Calculated properties

Within HSE06 on r2SCAN+rVV10 geometries, a freestanding (001)-oriented tetragonal Hf0.5Zr0.5O2 (P42/nmc) thin film with a thickness of 6 cation layers (hkl for a 3.6 × 3.6 × 5.2 Å cell, Hf/Zr planes alternating, 1 × (O → NH) per face per 26 Å²) (remark: this method missed its lab check; sensitive to the arrangement of H; the k-mesh can miss a band edge) is found to have an E_vac − E_VBM(bulk) averaged over both surfaces of 7.94 eV. The reaction B-O + HF → B-F + H-O of one molecule with one B-O bond in B- and P-doped silica glass with B:P:Si = 3:2:14 (simulated as Si28B6P4O75) (for one 1.36 Å B–O bond chosen for a low-energy transition state, attacked B bonded to 3 O, leaving O bonded to 1 B and 1 Si with a bond angle of 139°) was studied in transition-state theory on r2SCAN+rVV10 (remark: not checked against measurements; the glass is a bond-switching model; the attacked bond doesn't fully break; no tunnelling or back reaction), where its base-10 logarithm of the ZPE-inclusive rate prefactor in s⁻¹ at 25 °C equals 13.9, its log₁₀ of the elementary-step rate constant in s⁻¹ once the molecule has reached the bond, at 400 °C equals 5.5, its log₁₀ k_eff (effective rate per bond in s⁻¹, equilibrium with 1 bar gas, 400 °C) equals 1.8, its base-10 logarithm of the ZPE-inclusive rate prefactor in s⁻¹ at 400 °C equals 13.0, its log₁₀ of the elementary-step rate constant in s⁻¹ once the molecule has reached the bond, at 900 °C equals 8.4 and its log₁₀ k_eff (effective rate per bond in s⁻¹, equilibrium with 1 bar gas, 900 °C) equals 3.4. Within rev-vdW-DF2, Cu(CF3C(O)CC(CF3)O)(hfac) adsorbed on Cu(111) (hfac: hexafluoroacetylacetonate) is found to have a length of the longest C-F bond within the adsorbed species of 1.36 Å and a d(Cu–C) in the adsorbate of 2.06 Å. Within transition-state theory on r2SCAN+rVV10, bis(2,4-dimethylpentadienyl)ruthenium adsorbed on a full inhibitor layer of acetic acid (bound by AcOH + OH* → C2H3O2* + H2O; 0.7 per nm²) on methylated a-SiO2 (SiOCH model) with 2.8 Si-CH3 and 1.4 OH per nm² (1.45 nm² supercell, gas pressure 10 Pa) (remark: not checked against measurements; one patch of a glass that a learned potential made; the slab may have a lower form; with estimated vibrations) is found to have a log10(equilibrium coverage) of the molecularly adsorbed species at 250 °C, as a fraction of sites and with reactions neglected of -9.9. The reaction [C2H5O]* + Ru(tmm)(CO)3 → [C2H5O]Ru(tmm)(CO)2* + CO (Ru(tmm)(CO)3 = tricarbonyl(trimethylenemethane)ruthenium) at a full inhibitor layer of ethanol (bound by EtOH + OH* → C2H5O* + H2O; 5.9 per nm²), less one molecule per cell, on amorphous HfO2 film surface with an areal OH density of 6.7/nm² (1.19 nm² supercell, gas pressure 10 Pa) was studied in transition-state theory on HSE06-D3(BJ)//r2SCAN+rVV10 (remark: not checked against measurements; a higher saddle may lie on the way; from a constrained structure, not a true saddle; one patch of a glass that a learned potential made; the constraint may raise the top; with estimated vibrations), where its log k (base 10, k in s⁻¹) for the surface reaction from the adsorbed state at 250 °C equals -20.0. Within r2SCAN with semicore states, an O atom (bonded to 3 In at 2.03 to 2.28 Å) in a-InGaZnO4 cooled at a rate of 270 × 10¹² K/s (defect-free, melt-quenched sample 8) (remark: such values missed their lab check; a learned potential made the glass) is found to have an oxygen-17 quadrupolar coupling C_Q of -3.42 MHz. The reaction O-Zr(C5H5)(NMe2)2* + O3 → O-Zr(NMe2)2(C5H5O3)* (oxidant's insertion; following O-H* + ZrCp(NMe2)3 → O-Zr(C5H5)(NMe2)2* + HNMe2; the grafted Zr is bonded to two O of the surface) on hydroxylated (-111) surface of monoclinic ZrO2, bearing 4.5 bridging OH groups per square nanometre (periodic surface cell, 1.33 nm²) was studied in r2SCAN+rVV10, where its q_Bader of the reacting Zr atom at the TS equals 2.37 e. Within r2SCAN meta-GGA, an O atom (bonded to 3 In at 2.05 to 2.11 Å) in a-In2O3 (defect-free, melt-quenched sample 2) (remark: such values missed their lab check; a learned potential made the glass) is found to have an oxygen-17 quadrupolar coupling C_Q of 4.96 MHz and an EFG asymmetry parameter η of 0.59. Mn at the Σ19 (116)[1-10] symmetric tilt grain boundary in bcc Mo (1.63 solute atoms per nm²) was studied in RPBE (remark: the same calculation in r2SCAN missed its lab check), where its segregation energy at the most favorable segregation site, referenced to the lowest-energy bulk Mo site (negative means segregation is favorable) equals -1.04 eV. Within r2SCAN+SOC + Boltzmann transport with a constant mean free path, LiRhSn4 intermetallic (I4/mcm) (geometry optimized at the r²SCAN level) (remark: not checked against measurements) is found to have a three-axis average of the transverse orbital MR at a field-mean free path product of 100 T nm of 4.9 %, a three-axis average of the transverse orbital MR at a field-mean free path product of 1000 T nm of 140 %, an ordinary (orbital) longitudinal magnetoresistance averaged over three axes at a field–mean-free-path product of 100 T nm of 2.3 % and an ordinary (orbital) longitudinal magnetoresistance averaged over three axes at a field–mean-free-path product of 1000 T nm of 30 %. the bond-cleaving attack of HF, accompanied by HCl, on the Si–N bond of the Si3N4 cluster model Si(NH2)2F-NHSiH3 in water (associative reaction path, 1 M etchant as a preformed complex, 3 added explicit waters) was studied in LC-ωPBE-D3(BJ)/SMD//B3LYP-D4 (remark: this method missed its lab check; the change with temperature is unreliable; probably overstates the barrier, as another protonated group would leave first; ωB97M-V's Si-N barriers are far below those from measured etch rates), where its log10 of the Eyring rate constant per bond (s⁻¹) at 80 °C and 1 M preassociated etchant equals 7.2. gaseous Si(NH2)2⁺ (doublet, cation of: diamidosilicon) was studied in ωB97X-D3(BJ), where its net Hirshfeld charge on the Si atom equals 0.75 e, its stockholder (Hirshfeld) charge on each amido group equals 0.13 e, its Hirshfeld spin on Si equals 0.81 and its Hirshfeld spin population on each NH2 ligand equals 0.10. Within r2SCAN-D4//PBE0-D3(BJ), the gas-phase reaction Ge(OMe)2 → Ge(OMe) + OMe (remark: not checked against measurements) is found to have a bond dissociation energy at 298 K (as an enthalpy) of 367.2 kJ/mol. Fe substituting for Al (FeAl) in α-aluminum(III) oxide (charge +1, spin 1, about C1 symmetry, nucleus: O with 1 Fe at 1.84 Å and 3 Al at 1.90 to 2.05 Å, 1.84 Å from the atom with the most spin) was studied in HSE06 hybrid DFT, where its ¹⁷O A_iso equals -1.78 MHz, its ¹⁷O anisotropic HFCC A_aniso (A∥ = A_iso + 2A_aniso) equals 5.54 MHz, its ¹⁷O quadrupole coupling constant equals -5.01 MHz, its EFG asymmetry parameter η equals 0.48, its net spin within the atom's Voronoi cell equals 0.028 electrons and its local p-channel spin population (PAW-sphere projection) equals 0.017 electrons. Within rev-vdW-DF2, a layer of ethylbenzene adsorbed on the Ru(0001) surface (1.59 nm² cell, PhEt: ethylbenzene) (remark: not checked against measurements) is found to have a mean adsorption energy per adsorbate at 0.6 per nm² (negative values mean binding) of -2.64 eV, a mean adsorption energy per adsorbate at 1.3 per nm² (negative values mean binding) of -2.50 eV, a mean adsorption energy per adsorbate at 1.9 per nm² (negative values mean binding) of -2.37 eV and a mean adsorption energy per adsorbate at 2.5 per nm² (negative values mean binding) of -2.10 eV. Within HISS, substitutional Cl on the O site in amorphous In-Zn-O (In:Zn = 1:3) (four-coordinate oxygen site, bonds before substitution 2.08, 2.11 and 2.35 Å to In and 2.15 Å to Zn, ε_F at the CBM, ½Cl2 and ½O2 as references) (remark: a learned potential made the glass; not checked against measurements; one site in one model) is found to have a formation energy at charge +1 of 1.76 eV. Within r2SCAN+SOC + Boltzmann transport with a constant mean free path, strontium digallide (SrGa2) (P6/mmm) (geometry optimized at the r²SCAN level) (remark: the same calculation in r2SCAN missed its lab check; the mean Hall coefficient's sign depends on the scattering that is assumed; so anisotropic that a polycrystal's value can lie far from the mean) is found to have a weak-field ordinary Hall coefficient at 295 K with the magnetic field along the a axis of -5.16 ×10⁻¹⁰ m³/C, a normal Hall coefficient at 295 K in a weak magnetic field parallel to c (negative for n-type conduction) of 10.5 ×10⁻¹⁰ m³/C and a 295 K ordinary Hall coeff. (low field, avg. over directions, − for electrons, + for holes) of 0.073 ×10⁻¹⁰ m³/C. Within HSE06 hybrid DFT, Ge at the S site of monolayer GeS in its puckered, phosphorene-type phase (free-standing) (remark: the same atoms are lower as another defect; such sites, shapes and spins missed their lab check) is found to have a net spin magnetic moment (q = +2) of 0.0 μ_B, a net spin magnetic moment (q = +1) of 1 μ_B, a net spin magnetic moment (q = 0) of 0.0 μ_B, a net spin magnetic moment (q = -1) of 1 μ_B and a net spin magnetic moment (q = -2) of 0.0 μ_B. Within GGA-PBEsol, the [011]-oriented step edge on the aluminum-terminated (100) face of ruthenium monoaluminide (RuAl) (Pm-3m) (unreconstructed, one layer high, from the vicinal (5 -1 1) surface with terraces 10.5 Å wide, second lowest-energy edge termination in PBEsol at midway chemical potentials, whose least coordinated atom is Al with 4 neighbours, with 1 more Al atom per period than the crystal and its terraces would have, for the Al atom with 8 neighbours within 3.09 Å) is found to have an outward displacement from the bulk position normal to the vicinal surface of -0.22 Å and a mean bond strain with respect to the bulk crystal of -2.7 %. wurtzite AlN, 180° DW, (10-10) wall plane, V_N at the wall (zigzag IDB*, defect charge +1 e, 1 defect/185 Å² of domain wall, wall constrained to stay flat while moving) was studied in r2SCAN+rVV10 (remark: not checked against measurements; uncorrected for its images' field, which can attract the wall), where its barrier to the wall stepping through the defect in the more favorable direction equals 5.304 eV, its energy barrier for the domain wall to step through the defect in the harder direction equals 5.562 eV, its overall DW propagation barrier across the defect site (easier direction) equals 6.263 eV and its highest overall energy barrier for domain-wall motion past the defect in the harder direction equals 6.274 eV. Within r2SCAN+rVV10, SiPh(OMe)3 adsorbed on bare W(110) (adsorbed without dissociation, 0.67/nm²) is found to have a minimum C-W distance between adsorbate C and surface W of 2.18 Å, a minimum O-W distance between adsorbate O and surface W of 2.25 Å, a largest change in d(C–C) from the free to the adsorbed molecule of 0.075 Å, a largest Δr(Si–C) upon adsorption of -0.052 Å and a largest Δr(Si–O) upon adsorption of 0.048 Å. Within B2GP-PLYP-D3(BJ)//ωB97X-D3(BJ), the gas-phase dissociative electron attachment e⁻ + Sn(OH)(acac) → Sn(OH)⁻ + acac (acac: acetylacetonato) (remark: not checked against measurements) is found to have a reaction threshold energy from thermochemistry at 0 K of 3.27 eV. Tricarbonyl(1,3-cyclohexadiene)ruthenium adsorbed on clean (100)-oriented TiN surface (1.16 nm² supercell, gas pressure 10 Pa) was studied in transition-state theory on rev-vdW-DF2//r2SCAN+rVV10 (remark: not checked against measurements), where its log10(equilibrium coverage) of the molecularly adsorbed species at 250 °C, as a fraction of sites and with reactions neglected equals -6.1. Within r2SCAN meta-GGA, polar orthorhombic Hf0.5Zr0.5O2 whose cation sites are 12.5% Y and 6.25% Ti, with 3.12% of the O sites vacant to compensate (zero pressure, single Hf13Zr13Y4Ti2O62 SQS realization, uniform (no nucleation or domain walls) switching via Pbcm with through-plane O displacement past the cations) (remark: the same calculation in r2SCAN+rVV10 missed its lab check; real films switch at far lower fields) is found to have an intrinsic E_c from the steepest slope of the path (forward) of 15.7 MV/cm and a homogeneous-switching coercive field from the path's steepest slope, backward of 22.1 MV/cm.